Computed values

crystal	theory	areal energy density of the interface [J/m^2]
W2B contact to CdSe (0001)	r2SCAN	1.83
Hf5Si3 on Si(001), with segregated F	r2SCAN	0.28
Ru2Si contact to CdS (000-1)	r2SCAN	1.46
NiSi2 on β-Ga2O3(100)	r2SCAN	1.51
RuZn3 contact to SiGe (110)	r2SCAN	0.88
Ti3Ir contact to c-BN (001)	r2SCAN	2.14
Cr3Si contact to AlGaSb2 (110)	r2SCAN	1.87
HfH2 contact to 6H-SiC (0001)	r2SCAN	1.89
MoIr contact to AlN (0001)	r2SCAN	2.48
TaPd3 contact to SiGe (110)	r2SCAN	0.16
Y5Ge3 contact to 6H-SiC (0001)	r2SCAN	1.32
CaBi2 on AlGaAs2(001)	r2SCAN	-0.32
Ni5Ga3 contact to InAs (110)	r2SCAN	1.03
ScGa3 contact to AlN (000-1)	r2SCAN	1.50
Ta5Si3 on Si(001), with segregated Sb	r2SCAN	1.64
Ta5B6 contact to BP (001)	r2SCAN	1.37